Computed values

clean (110) surface of tungsten, surface W atom (bonded to 10 W, and to Si of the adsorbate; 0.1 Å above the adsorbate-free surface's top heavy atom; one of 2 alike) beside reacted SiCl4 (split into ClSi (on W) and 3 × Cl (on W)), 0.88 nm⁻² coverage | r2SCAN ΔSCF on r2SCAN+rVV10 geometries (remark: its lab check passed, but had no case like this; other products may be lower) | W 4f7/2 binding energy (referenced to the Fermi level, calibrated to one measured line): 31.24 eV | W 4f7/2 binding energy shift relative to the substrate peak: -0.15 eV | W 4f7/2 XPS shift due to initial-state effects, measured from the substrate's own peak: 0.01 eV | final-state contribution to the W 4f7/2 core-level shift relative to the substrate peak: -0.16 eV